We ran scalar-relativistic CCSD(T) on a two-atom system of uncharged He and Sc in free space (most stable electronic state found within the spin-unrestricted approach) (remark: unlike r2SCAN's) and found that its net number of unpaired spins (0.6 Å apart) is 1 and its net number of unpaired spins (0.7 Å apart) is 1. When a two-atom system of uncharged B and N in free space (most stable electronic state found within the spin-unrestricted approach) is calculated with scalar-relativistic r2SCAN, the net number of unpaired spins (0.4 Å apart) is 0.00, the net number of unpaired spins (0.45 Å apart) is 0.00, the net number of unpaired spins (0.5 Å apart) is 0.00, the net number of unpaired spins (0.6 Å apart) is 2, the net number of unpaired spins (0.7 Å apart) is 2 and the net number of unpaired spins (0.8 Å apart) is 2.